Simulation summary

compound; symmetry; system; method; result
ZnGa2SiN4; I-42m, tetragonal; -; DFT-r2SCAN; "crystal density 5.56 g/cm^3; E_hull (compound itself excluded from the hull) 11 meV per atom; cohesive energy 4.67 eV per atom"
W4Si3O16; P-4, tetragonal; -; r2SCAN+U; "shear elastic modulus 24 GPa; Young modulus 63 GPa"
ZnAlON; Pmm2, orthorhombic; temperature: 300, grain: 20; Boltzmann equation in PET-MAD, on a structure that the potential relaxed and DFT didn't; "proportion of lattice thermal conductivity due to interband phonon tunnelling at room temperature (Boltzmann transport, machine-learned interatomic potential) 0.22 %; fraction of the scattering of heat-carrying phonons arising from four-phonon (4ph) processes at room temperature in a Boltzmann transport calculation with a machine learning interatomic potential (MLIP) 7.2 %; MFP below which phonons contribute 50% of κ_lat at room temperature (ML potential, BTE) 134.4 nm; a-axis lattice thermal conductivity at room temperature (BTE, machine-learned potential) 51.23 W m⁻¹ K⁻¹; lattice thermal conductivity along the b axis at room temperature from the Boltzmann transport equation with a machine-learning potential 61.72 W m⁻¹ K⁻¹; κL,c(300 K) from MLIP + phonon BTE 33.50 W m⁻¹ K⁻¹"
KFeS2; Pbca; -; DFT-HSE06; computed lowest direct bandgap 2.59 eV